DFT results

When a Ni-for-Pd substitution (Ni_{Pd}) in NbPdSi (#62) (25% Ni substitution) is calculated with DFT-PBEsol, the lattice parameter along the a axis is 6.355 Å, the unit-cell edge length b is 3.718 Å, the cell parameter along the c axis is 7.329 Å, the avg. dopant–NN distance (4 neighbors) is 2.346 Å and the relative variation of the volume per atom is -2.575 %.

When ScTaC2 (#166) is calculated with DFT-PBE, the lattice parameter along the a axis is 3.201 Å and the cell parameter along the c axis is 15.92 Å.